Q: What does DFT (PBEsol) give for HfW2O6 [C2]?
A: The calculated smallest direct gap is 0.550 eV.

Q: What does PET-MAD-S 1.6 (machine-learned potential) give for LiRhIn2 [Fm-3m]?
A: The bulk modulus is 96 GPa.